Compound	Case	Theory	Remark	Defect level (+2/+1) above E$_V$ of a-La$_2$O$_3$ [eV]
V_O defect in the interface region of a-La$_2$O$_3$ on a-SiO$_2$	0.5 Å from interface 1 on the amorphous La$_2$O$_3$ side	TASK	one site in one model; the glass itself may hold the carrier; a nearby site is lower; a lower state of another sort isn't counted; a lower structure may be missing; the same calculation in HSE06 missed its lab check	0.54